First-principles data

* interstitial F in amorphous InGaZnO4 of low density (4.75 g/cm³), charge -1, as a fluoride ion, with F bonded to Zn at 2.02 Å, In at 2.17 Å: r2SCAN meta-GGA (remark: a learned potential made the glass) ω_max of the defect (harmonic, host fixed) 394 cm^-1, q_Bader of that F -0.80 e